First-principles data

Calculations on a single Co adatom on the Ru(0001) surface alloy with 25 at.% Zn in the outermost layer with PBEsol (remark: the added element's arrangement is assumed) yield an adatom–Ru bond length (shortest) at the most stable site of 2.31 Å, a height h at the preferred adsorption site, above the top atom of the clean surface of 1.36 Å, a Bader charge in the most favourable adsorption site of 0.08 e and an abs(μ_spin) on the adatom (Hirshfeld, lowest site) of 1.56 μ_B.